First-principles data

ScInSnF6 [P3, trigonal], 2D sheet, 1 layer by HSE12s => calculated smallest direct gap 4.860 eV
Ga2AlAs3 [Cc, monoclinic], (010) surface plane, 6.9 Å film by HSE06 hybrid DFT => calculated smallest direct gap 2.000 eV
TaWO4 [Pmn21, orthorhombic], (100) surface plane, 5.5 Å film by r2SCAN meta-GGA => calculated smallest direct gap 0.535 eV
Li3Tl2Br5 [C2/m, monoclinic], (010) surface plane, 6.3 Å film by HISS => calculated smallest direct gap 4.486 eV
CuIrS2, (11-20)-oriented film, about 14 Å thick (on the ordered crystal's own axes) by HSE12 => calculated smallest direct gap 1.532 eV
W2Se3Te [P2/m, monoclinic], 2D sheet, 2 layers by sX-LDA => calculated smallest direct gap 1.526 eV
Pb4SnS5 [I4/m, tetragonal] by HSE06 hybrid DFT => calculated smallest direct gap 0.534 eV
Rb2ZrBr6, (111)-oriented film, about 12 Å thick (on the ordered crystal's own axes) by vdW-DF3-opt1 => calculated smallest direct gap 2.719 eV
Na2CdTiO4 [I-4, tetragonal], (100) surface plane, 5.1 Å film by r2SCAN+D3(BJ)-ATM => calculated smallest direct gap 2.951 eV
Hf2ZrTiSe8 [C2/m] by r2SCAN+D3(BJ) => calculated smallest direct gap 0.336 eV
SnGe4Si [I-4m2, tetragonal] by LAK => calculated smallest direct gap 0.556 eV
AgCd2AlS4 [I-42m, tetragonal], (100) surface plane, 5.7 Å film by HSE03 => calculated smallest direct gap 2.413 eV
CoSeBr [C2/m] by HSE06 hybrid DFT => calculated smallest direct gap 1.992 eV
NaAgCdSe2 [P3m1], (11-20) surface, 8.7 Å film by HSE06 hybrid DFT => calculated smallest direct gap 2.418 eV
Tl2Se5 [C2/m, monoclinic], (110) surface plane, 12.3 Å film by WC => calculated smallest direct gap 0.840 eV
bismuth(III) sulfide (Bi2S3) [R-3c, rhombohedral], (0001) surface plane, 12.4 Å film by r2SCAN meta-GGA => calculated smallest direct gap 1.642 eV [observed: Bi2S3 (Pnma): smallest direct gap 1.7 eV (electrodeposited film)]